InAl3P2As2 (R3m, #160), at 2 GPa; PBE+D3; electron effective mass: 0.34 mₑ
wurtzite InN, -2.25% biaxial strain in the (11-20) plane; GFN1-xTB (tight binding); lowest zone-centre optic mode frequency (negative when imaginary): 65.83 cm-1
Ru2TaSn (Fm-3m, #225), on the lattice of Ru2FeSn; DFT-PBE; DOS near E_F (about ±0.2 eV): 0.984 states/eV per atom; average Fermi velocity: 2.533 10⁵ m/s
PdPtZn2 (P4/mmm, #123); SevenNet-0 (machine-learned potential); lowest zone-centre optic mode frequency (negative when imaginary): 81.20 cm-1
Ag3Cu3Sn2 (Amm2, #38); DFT-PBE; longest Cu–neighbour distance in the first coordination sphere: 3.252 Å
In5AlP5As (P3m1, #156), +2.4% uniaxial strain along [1-100], other dimensions held; HSE03; theoretical minimum vertical band gap: 0.967 eV
Mg3Sb2 (Pn-3m); PET-OMat-S (machine-learned potential); formation energy: -0.24 eV per atom; vs experiment: Mg3Sb2 (P-3m1): formation enthalpy = -68.1 kcal/mol
W2CSi (R-3m, #166); revPBE; volume: 13.0 Å3/atom
antifluorite K2Te, +3.6% shear strain between [001] and [110]; SCAN; strain energy per atom: 1.281 meV atom⁻¹; tangential stress: 0.251 GPa
rock-salt NaBr, +3% biaxial strain in the (001) plane; DFT-HSE06; theoretical minimum vertical band gap: 5.281 eV; vs experiment: unstrained NaBr (Fm-3m): band gap = 7.7 eV (single crystal)
CaNi3Ge7 (R-3c, #167); DFT-PBE; formation energy: -0.24 eV per atom
La3AgSiS7 (P63), -1.5% biaxial strain in the (0001) plane; DFT-PBE; unit-cell parameter a: 10.33 Å; lattice parameter c: 5.914 Å; crystallographic density D_x: 4.720 g cm⁻³; nearest-neighbor distance averaged over all atoms: 2.433 Å; shortest bond length from La to its first coordination sphere: 2.908 Å; longest La–neighbour distance in the first coordination sphere: 3.724 Å; vs experiment: unstrained La3AgSiS7 (hexagonal, P63): a = 10.39 Å
InAlSb2 (R3m); DFT (LDA); Θ_D (elastic): 241.1 K
BiTaSe4 (Cm, #8), +2% biaxial strain in the (100) plane; PBE+D3(BJ); unit-cell parameter a: 12.28 Å; cell length b: 3.692 Å; lattice parameter c: 6.913 Å; crystallographic density D_x: 7.612 g cm⁻³; nearest-neighbor distance averaged over all atoms: 2.633 Å; shortest bond length from Se to its first coordination sphere: 2.507 Å
Cd3Zn2S3Se2 (R3m, #160); revTPSS (remark: doubtful: it includes the strain energy of another functional's geometry); formation energy: -0.59 eV per atom
Mo4Se4TeS3 (Cm, #8); PBE+D3(BJ); formation energy: -0.74 eV per atom
BiSbSeTe2, sheet; PW91; theoretical band gap E_g: 0.70 eV
CoRuGeSi (Pm, #6); PET-OMat-S (machine-learned potential); compression modulus: 177 GPa
In3Ga2As2Sb3 (R3m, #160); PET-OMAD-S (machine-learned potential); lowest zone-centre optic mode frequency (negative when imaginary): 27.06 cm-1
ZnPb3O4 (P4mm, #99); PBE+D3(BJ); lowest zone-centre optic mode frequency (negative when imaginary): 28.65 cm-1; relative permittivity ε_r (electronic contribution, averaged over directions): 6.335; direction-averaged n(0): 2.517
PbTiO2S (P4/mmm, #123); optB88-vdW; theoretical band gap E_g: 0.27 eV
Ag6SiMoO8 (R3, #146); DFT-PBE; unit-cell parameter a: 9.316 Å; lattice parameter c: 10.10 Å; crystallographic density D_x: 5.902 g cm⁻³; nearest-neighbor distance averaged over all atoms: 1.895 Å
YIn5N6 (P-3m1, #164); PET-OMat-S+D3(BJ) (machine-learned potential); G_H: 92.15 GPa; Hill Young's modulus E_H: 230.9 GPa; elastic stiffness c11: 298.2 GPa; elastic stiffness c12: 96.90 GPa; elastic stiffness c13: 79.51 GPa; elastic stiffness c33: 294.0 GPa
AlBNSb (P-6m2, #187); revPBE+D3(BJ); formation energy: 0.42 eV per atom